Simulation summary

Within r²SCAN, LiY3SiS7 (space group P63) is found to have an average atomic basin volume of lithium from Bader analysis of 3.3 Å³, an average atomic basin volume of yttrium from Bader analysis of 14.5 Å³, an average atomic basin volume of silicon from Bader analysis of 5.3 Å³ and an average atomic basin volume of sulfur from Bader analysis of 26.8 Å³.

Within r2SCAN+rVV10, SrBaS2 (space group #194) is found to have an average atomic basin volume of barium from Bader analysis of 27.9 Å³, an average atomic basin volume of strontium from Bader analysis of 19.1 Å³ and an average atomic basin volume of sulfur from Bader analysis of 35.6 Å³.

Within r2SCAN+rVV10, Ag2CeSe3 (space group #11) is found to have an average atomic basin volume of silver from Bader analysis of 20.0 Å³, an average atomic basin volume of cerium from Bader analysis of 19.5 Å³ and an average atomic basin volume of selenium from Bader analysis of 28.0 Å³.

IrMg2CuO6 (space group #14) was studied in r2SCAN+U, where its average atomic basin volume of copper from Bader analysis equals 9.8 Å³, its average atomic basin volume of magnesium from Bader analysis equals 4.8 Å³, its average atomic basin volume of iridium from Bader analysis equals 10.6 Å³ and its average atomic basin volume of oxygen from Bader analysis equals 12.3 Å³.

AgPtLa2 (space group #123) was studied in r²SCAN, where its average atomic basin volume of lanthanum from Bader analysis equals 22.7 Å³, its average atomic basin volume of platinum from Bader analysis equals 29.4 Å³ and its average atomic basin volume of silver from Bader analysis equals 29.4 Å³.

Within r2SCAN+rVV10, VSrP (space group #129) is found to have an average atomic basin volume of strontium from Bader analysis of 30.7 Å³, an average atomic basin volume of vanadium from Bader analysis of 11.9 Å³ and an average atomic basin volume of phosphorus from Bader analysis of 28.6 Å³.

RhLaN3 (space group #65) was studied in r²SCAN, where its average atomic basin volume of lanthanum from Bader analysis equals 19.0 Å³, its average atomic basin volume of rhodium from Bader analysis equals 16.7 Å³ and its average atomic basin volume of nitrogen from Bader analysis equals 11.5 Å³.

RuCaLi2Cl8 (space group #2) was studied in r2SCAN+rVV10, where its average atomic basin volume of lithium from Bader analysis equals 3.7 Å³, its average atomic basin volume of calcium from Bader analysis equals 13.4 Å³, its average atomic basin volume of ruthenium from Bader analysis equals 12.5 Å³ and its average atomic basin volume of chlorine from Bader analysis equals 30.6 Å³.

Within r²SCAN, Sn7Zn2Ca3 (space group #10) is found to have an average atomic basin volume of calcium from Bader analysis of 15.9 Å³, an average atomic basin volume of zinc from Bader analysis of 19.6 Å³ and an average atomic basin volume of tin from Bader analysis of 32.8 Å³.

Within r²SCAN, WSr2O5 (space group #63) is found to have an average atomic basin volume of strontium from Bader analysis of 19.0 Å³, an average atomic basin volume of tungsten from Bader analysis of 8.8 Å³ and an average atomic basin volume of oxygen from Bader analysis of 16.9 Å³.

AuZr2Mg (space group #99) was studied in r²SCAN, where its average atomic basin volume of magnesium from Bader analysis equals 9.3 Å³, its average atomic basin volume of zirconium from Bader analysis equals 22.0 Å³ and its average atomic basin volume of gold from Bader analysis equals 29.5 Å³.

C14H14O4 (space group #4) was studied in r2SCAN+rVV10, where its average atomic basin volume of carbon from Bader analysis equals 8.8 Å³, its average atomic basin volume of hydrogen from Bader analysis equals 6.3 Å³ and its average atomic basin volume of oxygen from Bader analysis equals 15.8 Å³.

AgPt4 (space group #166) was studied in r²SCAN, where its average atomic basin volume of platinum from Bader analysis equals 15.8 Å³ and its average atomic basin volume of silver from Bader analysis equals 14.6 Å³.

Within r2SCAN+rVV10, ScCl3 (space group #148) is found to have an average atomic basin volume of scandium from Bader analysis of 9.5 Å³ and an average atomic basin volume of chlorine from Bader analysis of 30.7 Å³.

Al12Ru4Tb3 (space group #194) was studied in r²SCAN, where its average atomic basin volume of terbium from Bader analysis equals 17.4 Å³, its average atomic basin volume of ruthenium from Bader analysis equals 35.1 Å³ and its average atomic basin volume of aluminum from Bader analysis equals 10.4 Å³.

Within r2SCAN+rVV10, CdYbNa2Sb2 (space group #26) is found to have an average atomic basin volume of sodium from Bader analysis of 10.6 Å³, an average atomic basin volume of ytterbium from Bader analysis of 19.1 Å³, an average atomic basin volume of cadmium from Bader analysis of 25.0 Å³ and an average atomic basin volume of antimony from Bader analysis of 48.3 Å³.